Computed values

1. magnetite (Fe3O4) (Fd-3m), +1.6% biaxial strain in the (001) plane: PBEsol net magnetization 0.57 μB/atom [experiment: unstrained Fe3O4 (Fd-3m): saturation moment per atom = 0.586 μB (approximate)]